Calculated properties

Q: What does r²SCAN give for RhCu5Al6 [Cmmm]?
A: The interband ε_2 at 0.5 eV is 72, the interband ε_2 at 0.75 eV is 48, the interband ε_2 at 1 eV is 34, the interband ε_2 at 1.25 eV is 28, the interband ε_2 at 1.5 eV is 31 and the interband ε_2 at 2 eV is 29.

Q: What does r²SCAN give for Sr2Au5Al [I4mm]?
A: The interband ε_2 at 3 eV is 4.6 and the interband ε_2 at 5 eV is 3.6.

Task: estimate the r²SCAN result for SrTiNi2 [P4/mmm].
Answer: interband ε_2 at 3 eV 14 and interband ε_2 at 5 eV 4.5

Task: estimate the r²SCAN result for SrCuGa3 [Cmcm].
Answer: interband ε_2 at 0.5 eV 56, interband ε_2 at 0.75 eV 32, interband ε_2 at 1 eV 29, interband ε_2 at 1.25 eV 22, interband ε_2 at 1.5 eV 22 and interband ε_2 at 2 eV 15

Q: What does r²SCAN+rVV10 give for NbWTe4 [Cm]?
A: The interband ε_2 at 0.5 eV is 18, the interband ε_2 at 0.75 eV is 17, the interband ε_2 at 1 eV is 18, the interband ε_2 at 1.25 eV is 13, the interband ε_2 at 1.5 eV is 11 and the interband ε_2 at 2 eV is 9.3.

Q: What does r²SCAN give for TiNiB3 [Cmcm]?
A: The interband ε_2 at 3 eV is 16 and the interband ε_2 at 5 eV is 8.9.

Task: estimate the r²SCAN result for Sc8CO3S3 [R-3m].
Answer: interband ε_2 at 0.5 eV 63, interband ε_2 at 0.75 eV 32, interband ε_2 at 1 eV 26, interband ε_2 at 1.25 eV 26, interband ε_2 at 1.5 eV 16 and interband ε_2 at 2 eV 8.6

Q: What does r²SCAN give for MgNiGa2 [Cmcm]?
A: The interband ε_2 at 3 eV is 20 and the interband ε_2 at 5 eV is 7.3.